First-principles data

At the DD-RSH-CAM level, Sb substituting for In (SbIn) in ordered In0.25Al0.75P (P-43m) (chemically ordered alloy) shows a dNN(Sb–P) at q = +2 of 2.50 Å, an antimony displacement from the lattice site in the +2 charge state of 0.01 Å, a dNN(Sb–P) at q = +1 of 2.57 Å, an antimony displacement from the lattice site in the +1 charge state of 0.01 Å, a dNN(Sb–P) at q = 0 of 2.64 Å and an antimony displacement from the lattice site in the 0 charge state of 0.01 Å.